Crystal & Case & Theory & Remark & Isotropic part of the ¹⁷O hyperfine tensor [MHz] & Axial component of the ¹⁷O hyperfine tensor, (A∥ − A_iso)/2 [MHz] & Oxygen-17 quadrupole coupling constant (QCC) [MHz] & net spin within the atom's Voronoi cell [electrons] \\
\hline
α-quartz silicon dioxide & complex of a gallium atom occupying a silicon lattice site and interstitial lithium, charge +1, spin 1/2, about C1 symmetry, nucleus: O with 1 Si at 1.70 Å and 1 Ga at 1.93 Å, with the most spin & PBEsol on HSE06 geometries & HSE06, which gave the structure, may spread the hole too far & -18.8 & -75.7 & -6.02 & 0.511 \\